Compound, Space group, System, Functional, Electron affinity [eV]
ZrVO4, P2/c, "(11-1) surface, ending in O over 2 O, from the bulk band edges", HSE06, 4.19
rhombohedral YIn(BO3)2 (01-12), "R-3, #148", "terminated by half a plane of O over half a plane of B2O2, half a plane of O and YIn, from the bulk band edges", r2SCAN, 3.23
perovskite BaZrS3 (100), -, "terminated by 2 S over Ba, from the bulk band edges", HSE06, 4.93
Ca2MnO4, I41/acd, "(110) surface, ending in O over Ca4Mn2O6, from the bulk band edges", HSE06, 3.35
tetragonal Sr4BiAsO (110), "I4mm, #107", "terminated by half a plane of Sr over Sr2BiAsO, from the bulk band edges", HSE06, 0.86
monoclinic KOH·4H2O (010), "P2_1/c, #14", "terminated by H over H and O, from the bulk band edges", r2SCAN+rVV10, 0.66
monoclinic Cu3In2GaSe6 (20-1), "C2, #5", "terminated by 3 Se over Cu3InGa2, from the bulk band edges", r2SCAN, 4.85
triclinic Ca2CrN3 (110), "P-1, #2", "terminated by Ca over N, from the bulk band edges", HSE06, 0.43
La3Au3Bi4, I-43d, "(100) surface, ending in LaAu over 2 Bi, from the bulk band edges", HSE06, 3.40
monoclinic CaTa2O6 (010), "C2/m, #12", "terminated by CaTa2O6 over CaTa2O6, from the bulk band edges", HSE06, 1.97
orthorhombic BaCuScS3 (011), "Cmcm, #63", "terminated by Cu over 2 S, from the bulk band edges", HSE06, 3.89
trigonal BaMgNiF6 (10-11), "P-31c, #163", "terminated by F over Ba, from the bulk band edges", r2SCAN+U, 1.45
monoclinic MnSiO3 (110), "C2/c, #15", "terminated by O over Mn, from the bulk band edges", HSE06, 2.90
cubic Zn4P6N12Se (100), "I-43m, #217", "terminated by half a plane of P over 2 Zn, from the bulk band edges", HSE06, 1.38
rhombohedral SrBi2SnS6 (10-11), "R3, #146", "terminated by half a plane of S over Sn, from the bulk band edges", HSE06, 4.57
monoclinic C8H8Br2CoN2S2 (10-1), "C2/c, #15", "terminated by Br over 2 H, from the bulk band edges", r2SCAN+rVV10, 4.55
C14H12CdN8S2, P-1, "(011) surface, ending in S (out of CS) over C (out of CH), N (out of HN), Cd, HN, CH, H, CS and H, from the bulk band edges", HSE06, 4.17
monoclinic C16H36Ag2N4O5 (10-1), "C2, #5", "terminated by H (out of 3 H) over H (out of CH3O), C, CH2O (out of CH3O), 2 H, 2 H (out of 3 H) and O, from the bulk band edges", HSE06, 0.44
orthorhombic Sr2CaMoO6 (001), "Pmmn, #59", "terminated by half a plane of O over 2 Sr, from the bulk band edges", HSE06, 3.31
hexagonal La3FeGaS7 (10-10), "P6_3, #173", "terminated by half a plane of Fe over 2 S, from the bulk band edges", r2SCAN, 3.93
CrVO4-type InVO4 (110), -, "terminated by half a plane of In over O, from the bulk band edges", r2SCAN, 4.22
orthorhombic Cd4Te3S (010), "Pmn2_1, #31", "terminated by Cd2Te2 over CdS, from the bulk band edges", r2SCAN+rVV10, 4.47
CdGa4As4S, R3m, "(01-120) surface, ending in S over CdGa4As4, from the bulk band edges", HSE06, 4.15
stannite Cu2HgSiTe4 (101), "I-42m, #121", "terminated by half a plane of Hg over Te, from the bulk band edges", HSE06, 4.01
monoclinic La4N2Se2S (20-1), "C2/m, #12", "terminated by half a plane of S over La, from the bulk band edges", HSE06, 3.43
orthorhombic SrLaAgSeS2 (001), "Cmcm, #63", "terminated by half a plane of SrAgSe over S, from the bulk band edges", r2SCAN+rVV10, 3.35
rhombohedral Ba3Gd4O9 (10-11), "R32, #155", "terminated by O over BaO, from the bulk band edges", HSE06, 0.60
tetragonal Mg2Zn3SeS4 (001), "I-4m2, #119", "terminated by half a plane of Zn over S, Zn, S and Mg, from the bulk band edges", HSE06, 3.08
orthorhombic BaUO4 (001), "Pbcm, #57", "terminated by half a plane of BaO over O, from the bulk band edges", r2SCAN, 2.19
monoclinic Y4C7 (010), "P2_1/c, #14", "terminated by Y over Y and C, from the bulk band edges", r2SCAN, 2.82
orthorhombic Bi3GaO6 (130), "Cmc2_1, #36", "terminated by O over Bi2O, from the bulk band edges", HSE06, 2.34
MgS2O7, P-1, "(010) surface, ending in half a plane of Mg over O, from the bulk band edges", r2SCAN, 2.49